Simulation summary

We ran r2SCAN on the (110) surface of MgZnSi2P4 (I-4) and found that its γ<sub>surf</sub> is 0.91 J/m^2.

We ran r2SCAN on the (011) surface of NbMo5 (Cmmm) and found that its γ<sub>surf</sub> is 3.19 J/m^2.

We ran r²SCAN+rVV10 on the (10-10) surface plane of 2H-silver aluminate and found that its γ<sub>surf</sub> is 1.27 J/m^2.

We ran r²SCAN+rVV10 on the (100) surface plane of rock-salt scandium arsenide and found that its γ<sub>surf</sub> is 0.92 J/m^2.